{"formula": "Ta2GeSeTe", "sg": "P3m1", "xc": "rev-vdW-DF2", "K0 [GPa]": 51}
{"formula": "wurtzite MgSe", "sg": "P63mc", "xc": "PBEsol", "mean atomic volume [Å³ per atom]": 26.1}
{"formula": "Au8In", "sg": "I4/mmm", "xc": "PET-OMat-S (machine-learned potential)", "lowest ω_opt(Γ) (< 0 if imaginary) [cm^-1]": 44.96}
{"formula": "BaSrCo4P8", "sg": "P4/mmm", "case": "under biaxial strain of +3% in the (001) plane", "xc": "LAK", "density of states N(E) averaged over approximately EF ± 0.4 eV [states/eV per atom]": 0.477}